tetragonal BaPbTi₂O₆ in No. 107, +2% (110) biaxial strain, out-of-plane dimension fixed | DFT-PBE | mean NN distance: 2.027 Å | minimum first-shell coordination distance d_min of Pb: 2.446 Å | longest Pb bond length in the first coordination shell: 2.479 Å
Bi₃O₄, nanosheet | DFT (LDA) | mean NN distance: 2.344 Å | thickness d from the bottommost to the topmost atom: 7.560 Å | a-axis lattice constant: 3.646 Å | average first-shell bond length around the O site: 2.473 Å
CsAgO in I4/mmm, +1.5% uniaxial strain along [100], other dimensions held | DFT-PBEsol | mean NN distance: 2.349 Å | minimum first-shell coordination distance d_min of Cs: 2.967 Å | longest Cs bond length in the first coordination shell: 3.084 Å
tetragonal Fe₅Co₃Pt₂ in No. 123, cell parameters taken from Fe₅Co₃Ni₂ | DFT (LDA) | mean NN distance: 2.339 Å | avg. NN distance at the Pt site (14 neighbors): 2.633 Å
Ba2AlTaO6 in P4/mmm, +3.6% shear strain between [100] and [001] | DFT-r2SCAN | mean NN distance: 2.126 Å | minimum first-shell coordination distance d_min of Al: 2.003 Å | longest Al bond length in the first coordination shell: 2.032 Å
Na9Sn4 in Cmcm, +4.5% shear strain between [010] and [001] | DFT-PBE | mean NN distance: 3.150 Å | minimum first-shell coordination distance d_min of Sn: 2.847 Å | longest Sn bond length in the first coordination shell: 3.435 Å
rhombohedral Mn₂SbPSe₆ in No. 146, +2.4% (0001) biaxial strain, out-of-plane dimension fixed | rVV10 | mean NN distance: 2.475 Å | minimum first-shell coordination distance d_min of Se: 2.317 Å | longest Se bond length in the first coordination shell: 2.775 Å
monoclinic Fe₃Li₃Se₄ in No. 8, -4.5% (001) biaxial strain, out-of-plane dimension fixed | DFT-PBEsol | mean NN distance: 2.341 Å | minimum first-shell coordination distance d_min of Fe: 2.299 Å | longest Fe bond length in the first coordination shell: 2.365 Å